Simulation summary

Crystal	Symmetry	System	Method	Result
monoclinic hafnium oxide	-	Mg at the Hf position (Mg_Hf), charge state -2	r²SCAN	separation between magnesium and its 4th closest neighboring oxygen atom 2.18 angstrom; Mg–O stretching force constant for the 4th nearest O atom -0.2 eV/Å²; separation between magnesium and its 5th closest neighboring oxygen atom 2.24 angstrom; Mg–O stretching force constant for the 5th nearest O atom -0.9 eV/Å²; separation between magnesium and its 6th closest neighboring oxygen atom 2.26 angstrom; Mg–O stretching force constant for the 6th nearest O atom -0.9 eV/Å²
bixbyite In2O3	Ia-3	interstitial Mg, charge +2	HSE	Mg–O distance to the 3 nearest O neighbors 2.09 angstrom; Mg–O bond-stretching stiffness for each of the 3 O atoms closest to Mg 1.7 eV/Å²; Mg–O distance (4th to 6th nearest O atoms) 2.23 angstrom; bond-stretching force constant k between Mg and its 4th through 6th closest O atoms -0.7 eV/Å²; dNN(Mg–In) 2.63 angstrom; radial force constant of the shortest Mg–In pair 6.1 eV/Å²
rutile tin dioxide	#136	Mg at the Sn position (Mg_Sn), charge state -2	HSE	Mg–O distance to the 2 nearest O neighbors 2.08 angstrom; Mg–O bond-stretching stiffness for each of the 2 O atoms closest to Mg 2.1 eV/Å²; interatomic distance r(Mg–O) to the 3rd through 6th closest O atoms 2.10 angstrom; k_stretch(Mg–O) for the 3rd–6th nearest O 1.7 eV/Å²